Simulation summary

Mn2SiSe4 in I-42m
functional: PBEsol
formation energy: -0.35 eV/atom

GdCr2Ge2 in I4/mmm
functional: HSE06
volume per atom: 18.8 Å³ per atom

PdIn3 in Pmmn
functional: PBEsol
formation energy: -0.22 eV/atom

ordered TiSe0.75Te1.25, 2D form
functional: r2SCAN
electronic DOS in a window of about ±0.2 eV centered on the Fermi energy: 0.364 states/eV per atom

RbCr5S8 in C2/m, +1% isotropic strain within the (001) plane
functional: HSE06
calculated energy gap: 1.65 eV

Lu4CuIn3 in P4/mmm, +2.4% isotropic strain within the (001) plane
functional: r2SCAN
average in-plane normal stress (+ tensile, − compressive): 1.336 GPa

In2SnF6 in Fm-3m
functional: PET-MAD-S 1.6 (machine-learned potential)
lowest zone-centre optic mode frequency (negative when imaginary): -36.98 cm-1

ScNbO4 in Cmmm
functional: WC
CBM effective mass: 0.83 m0

PbSnTe2 in Pmmm
functional: LDA
remark: doubtful: it includes the strain energy of another functional's geometry
energy relative to the ordered Pmm2 structure: -1.836 meV atom⁻¹

AgNaIn2Se4 in I-42m
functional: evGW@r2SCAN
calculated minimum direct band gap: 1.567 eV

Nb4RhCu in Cmmm
functional: PBEsol
electronic DOS in a window of about ±0.2 eV centered on the Fermi energy: 1.003 states/eV per atom

Zn7S2Se2Te3 in C2/m
functional: PBEsol
volume per atom: 19.7 Å³ per atom